DFT results

wurtzite-type ZnO(10$\bar{1}$0), clean surface, ligand transfer O* + TaF5 → O-TaF4* + F*, which hands F to a top Zn atom (originally bonded to 3 O), 1.34 nm^2 surface supercell
functional: r²SCAN+rVV10
remark: not checked against measurements; a higher saddle may lie on the way; the saddle may be that of another motion
intrinsic barrier from the adsorbed state: 1.00 eV
energy of the transition state relative to the isolated reactants: -2.13 eV
reverse activation energy: 0.02 eV

F/NH-terminated β-Si$_{3}$N$_{4}$(0001) (6.0 F/nm², 6.0 NH/nm²), ligand transfer F* + Si(CH3)3(NMe2) → NMe2* + SiF(CH3)3, which hands NMe2 to a top Si atom (originally bonded to 3 N and 1 F), 1.50 nm^2 surface supercell
functional: RPBE//r²SCAN+rVV10
remark: r2SCAN+rVV10 missed its lab check on barriers
intrinsic barrier from the adsorbed state: 3.25 eV
energy of the transition state relative to the isolated reactants: 3.63 eV
reverse barrier height referenced to the adsorbed products: 2.93 eV
overall activation energy with desorption included, taken as the largest climb from any state to a later one: 3.63 eV

bare (0001) surface of α-quartz SiO$_{2}$, capped by siloxane (Si–O–Si) bridges, etch step (*O)2SiF2 + HF(g) → (*O)SiF3 + *OH (HF breaking the Si-O back bond; once the site has reacted with 2 HF), supercell cross-section 1.44 nm²
functional: RPBE//r²SCAN+rVV10
remark: r2SCAN+rVV10 missed its lab check on barriers
ΔE‡ relative to the adsorbed reactants: 1.15 eV
E(TS) − E(separated reactants): 1.14 eV
reverse activation energy: 1.22 eV

Si0.5Ge0.5(100)-(2×1), with one H on each dimer atom, etch step (*Ge)(*Si)Si(OH)2 + H2O(g) + H2O(g) → (*Ge)Si(OH)3 + *SiH + H2O(g) (H2O breaking the Si-Si back bond, with a second H2O as the proton's relay; once the site has reacted with 1 H2O), at the Si that starts bonded to O at 1.64, O at 1.65, Si at 2.36 and Ge at 2.41 Å, whose 2.36 Å bond breaks, 1.22 nm² cell
functional: rev-vdW-DF2//r²SCAN+rVV10
remark: r2SCAN+rVV10 missed its lab check on barriers; a lower path may exist; one random arrangement of the alloy; other bonds change too; the relay never takes the proton
ΔE‡ relative to the adsorbed reactants: 1.44 eV
E(TS) − E(separated reactants): 0.44 eV
reverse activation barrier with respect to the adsorbed final state: 2.39 eV
effective barrier (largest energy rise from an earlier to a later state along the pathway, including desorption): 1.44 eV

bare InAs(110), etch step *InCl + Cl2(g) → *InCl-Cl + Cl (on 1 As), where Cl is shared with In (Cl2 splitting its Cl-Cl bond; once the site has reacted with 1 Cl2), 1.57 nm² cell
functional: r²SCAN+rVV10
remark: not checked against measurements; a barrierless path may exist; a higher saddle may lie on the way; a lower path may exist; the saddle covers only a later part of the step
E$_{a}$ from the initial state of the path: 0.44 eV
energy of the transition state relative to the isolated reactants: -2.30 eV

Si(100)-(2×1), with one NH2 and one H on each dimer, and every NH2 on the same side of the row, reaction N-H* + ZrCp(NMe2)3 → N-Zr(C5H5)(NMe2)2* + HNMe2 (first ligand exchange), 1.18 nm² cell
functional: rev-vdW-DF2//r²SCAN+rVV10
remark: r2SCAN+rVV10 missed its lab check on barriers
barrier height ΔE‡ referenced to the adsorbed reactant state: 0.44 eV
ΔE‡ relative to separated reactants: -0.26 eV
reverse activation barrier E$_{a}$,r with respect to the adsorbed products: 0.53 eV
effective barrier with desorption included (largest climb from any state to a later one along the reaction path): 0.44 eV

germanium (100) surface in the 2×1 reconstruction with one hydrogen atom at each end of every dimer, etch step (*Ge)2(*GeH)Ge(CH3) + HCl(g) → (*Ge)2GeCl(CH3) + *GeH2 (HCl breaking the Ge-Ge dimer bond), supercell cross-section 1.28 nm²
functional: HSE06-D3(BJ)//r²SCAN+rVV10
remark: r2SCAN+rVV10 missed its lab check on barriers
ΔE‡ relative to the adsorbed reactants: 1.37 eV
E(TS) − E(separated reactants): 1.18 eV
reverse activation energy: 1.62 eV
overall energy barrier (largest rise from any state to a later one): 1.37 eV

GaP(110), otherwise clean, reaction Cl* + H* → HCl(g) (recombinative desorption) at two top atoms that face each other across a trough (Ga-Cl and P-H), slab area 1.25 nm² per cell
functional: RPBE//r²SCAN+rVV10
remark: r2SCAN+rVV10 missed its lab check on barriers; the saddle may be that of another motion
activation energy E$_{a}$: 0.87 eV
reverse activation barrier E$_{a}$,r with respect to the adsorbed products: 0.03 eV
effective barrier with desorption included (largest climb from any state to a later one along the reaction path): 0.87 eV

otherwise clean (001) surface of GaAs in the β2(2×4) structure, reaction Ga(C2H5)2* → GaC2H5* + H* + C2H4(g) (β-hydride elimination; the group's β H atom goes to a surface As atom that is two bonds from its site) at a threefold atom at the trench's edge and the dimer atom that it bears (Ga-H and As-Ga(C2H5)2), periodic surface cell, 2.55 nm²
functional: HSE06-D3(BJ)//r²SCAN+rVV10
remark: not checked against measurements
activation barrier relative to the start of the reaction pathway: 2.44 eV
E$_{b}$,rev referenced to the adsorbed products: 0.54 eV
overall reaction barrier, maximum energy rise from any state to a subsequent state, including product desorption: 2.44 eV

InN(0001)-2×2, N adatom structure, H-covered, reaction AlCl3(g) + H* → AlCl2* + HCl(g) (exchange with a surface group; the molecule's Cl atom bonds to the surface group's H atom, and the rest of the molecule stays on the surface) at a surface N adatom, periodic surface cell, 1.30 nm²
functional: RPBE//r²SCAN+rVV10
remark: not checked against measurements; a lower path may exist; the saddle may be that of another motion
forward reaction barrier from the adsorbed state: 2.73 eV
apparent activation energy (TS relative to the separated reactants): 0.72 eV
E$_{b}$,rev referenced to the adsorbed products: 0.15 eV
overall reaction barrier, maximum energy rise from any state to a subsequent state, including product desorption: 2.73 eV

α-AlF3(01-12) with one added AlF3 unit, ligand transfer F* + SiI(CH3)3 → I* + SiF(CH3)3, which hands I to the added Al atom (originally bonded to 5 F), 1.92 nm² cell
functional: r²SCAN+rVV10
remark: this method missed its lab check on barriers; a higher saddle may lie on the way; a lower path may exist; the barrier may be largely the molecule's release from another site
intrinsic barrier from the adsorbed state: 1.78 eV
energy of the transition state relative to the isolated reactants: 0.76 eV
reverse barrier height referenced to the adsorbed products: 1.45 eV

La$_{2}$Si$_{2}$O$_{7}$ (amorphous), reaction Si-O + CH3OH → Si-OCH3 + H-O of one molecule with one Si-O bond, for the bond with the lowest-energy transition state found
functional: r²SCAN+rVV10
remark: barely checked against measurements; a learned potential made the glass; probably about 0.2 eV too low, to judge by coupled cluster on molecules; the search is unsure in glasses with a metal; the molecule may have easier ways to react; includes the molecule's move from another atom, where it may react more easily
reaction barrier measured from the molecule's most stable state beside the bond: 1.02 eV

hydroxylated monoclinic HfO$_{2}$ (001) with a bridging OH density of 7.6 nm⁻², reaction O-H* + SiH3(NiPr2) → O-SiH3* + HNiPr2 (first ligand exchange), slab area 1.06 nm² per cell
functional: rev-vdW-DF2//r²SCAN+rVV10
remark: r2SCAN+rVV10 missed its lab check on barriers; other bonds change too
activation barrier from an intermediate: 0.32 eV
ΔE‡ relative to separated reactants: -0.80 eV
reverse activation barrier E$_{a}$,r with respect to the adsorbed products: 0.58 eV
effective barrier with desorption included (largest climb from any state to a later one along the reaction path): 0.65 eV

hydroxylated monoclinic ZrO$_{2}$ (001) with a bridging OH density of 7.5 nm⁻², reaction O-AlMeCl* + H2O → O-AlCl(OH)* + CH4 (co-reactant's ligand exchange; following O-H* + AlMe2Cl → O-AlMeCl* + CH4; the grafted Al is bonded to two O and one OH of the surface), slab area 1.07 nm² per cell
functional: rev-vdW-DF2//r²SCAN+rVV10
remark: r2SCAN+rVV10 missed its lab check on barriers; a higher saddle may lie on the way; the barrier may be largely the molecule's release from another site
barrier height ΔE‡ referenced to the adsorbed reactant state: 1.05 eV
ΔE‡ relative to separated reactants: 0.13 eV
reverse activation barrier E$_{a}$,r with respect to the adsorbed products: 1.86 eV

ZnF2(110), ligand transfer F* + GeCl4 → Cl* + GeFCl3, which hands Cl to a top Zn atom (originally bonded to 5 F), 1.65 nm² cell
functional: RPBE//r²SCAN+rVV10
remark: r2SCAN+rVV10 missed its lab check on barriers
intrinsic barrier from the adsorbed state: 0.57 eV
energy of the transition state relative to the isolated reactants: 0.92 eV
reverse barrier height referenced to the adsorbed products: 0.16 eV

chlorinated α-Al$_{2}$O$_{3}$ (0001) surface with 5.1 terminal Cl and 5.1 bridging OH per nm², reaction O-H* + SiH2Cl2 → O-SiH2Cl* + HCl (first ligand exchange), slab area 1.37 nm² per cell
functional: rev-vdW-DF2//r²SCAN+rVV10
remark: r2SCAN+rVV10 missed its lab check on barriers
barrier height ΔE‡ referenced to the adsorbed reactant state: 1.95 eV
ΔE‡ relative to separated reactants: 1.72 eV
backward barrier from an intermediate: 0.38 eV
effective barrier with desorption included (largest climb from any state to a later one along the reaction path): 1.95 eV

bare (111) surface of cubic bixbyite In$_{2}$O$_{3}$, etch step Cl2(g) → Cl (on 1 In and 1 O) + Cl (on 2 In), with the surface's In-O parted (Cl2 breaking its Cl-Cl bond), supercell cross-section 1.78 nm²
functional: r²SCAN+rVV10
remark: not checked against measurements; a barrierless path may exist; a lower path may exist
ΔE‡ relative to the adsorbed reactants: 0.07 eV
E(TS) − E(separated reactants): -0.60 eV
reverse activation energy: 0.88 eV
overall energy barrier (largest rise from any state to a later one): 0.07 eV

mono-H diamond(100)-(2×1), one H per dimer atom, etch step (*C)CH3 + H(g) → *C• + CH4(g) (H• breaking the last C-C back bond; once the site has reacted with 2 H2), 1.01 nm^2 surface supercell
functional: RPBE//r²SCAN+rVV10
remark: r2SCAN+rVV10 missed its lab check on barriers; semilocal DFT tends to lower or remove radicals' barriers
intrinsic barrier from the adsorbed state: 0.32 eV
energy of the transition state relative to the isolated reactants: 0.40 eV
reverse barrier height referenced to the adsorbed products: 4.95 eV
overall activation energy with desorption included, taken as the largest climb from any state to a later one: 0.40 eV

otherwise H-covered GaN(0001), reaction SiH2Cl2(g) + NH2* → NH(SiH2Cl)* + HCl(g) (exchange with a surface group; the molecule's Si atom gives one of its own H atoms to the leaving group, and takes the surface's) at a surface Ga atom, H on three top atoms in four, a neighbouring Ga bears H, 1.05 nm² cell
functional: r²SCAN+rVV10
remark: not checked against measurements; a barrierless path may exist; a higher saddle may lie on the way; other bonds change too; the products lie above the transition state; the saddle covers only a later part of the step; the surface rearranged as it relaxed
activation barrier relative to the start of the reaction pathway: 1.67 eV
apparent activation energy (TS relative to the separated reactants): -0.49 eV

amorphous SiBCN (hydrogen content 8 at.%, cell composition Si$_{28}$B$_{24}$N$_{54}$C$_{8}$H$_{10}$), reaction B-N + CH3OH → B-OCH3 + H-N of one molecule with one B-N bond, at one representative 1.44 Å bond, attacked B coordinated to 2 N and 1 C, leaving N coordinated to 2 B and 1 Si at 117° and 121° to that bond
functional: PBE0-D3(BJ) on r²SCAN+rVV10 geometries
remark: barely checked against measurements; the glass is a bond-switching model; other bonds change too; this glass's gap and easiest reactions may be those of defects; probably about 0.2 eV too low, to judge by coupled cluster on molecules; the attacked bond doesn't fully break
reaction barrier measured from the molecule's most stable state beside the bond: 1.77 eV

InGaZnO$_{4}$ (amorphous), reaction Zn-O + NH3 → Zn-NH2 + H-O of one molecule with one Zn-O bond, for cleavage of one typical 1.97 Å bond between the Zn under attack (bound to 5 O) and the departing O (bound to 1 Zn and 3 In, at 92°, 115° and 139° to that bond)
functional: PBE0-D3(BJ) on r²SCAN+rVV10 geometries
remark: barely checked against measurements; a learned potential made the glass; other bonds change too; probably about 0.2 eV too low, to judge by coupled cluster on molecules; the search is unsure in glasses with a metal; includes the molecule's move from another atom, where it may react more easily; the attacked bond doesn't fully break
reaction barrier measured from the molecule's most stable state beside the bond: 1.85 eV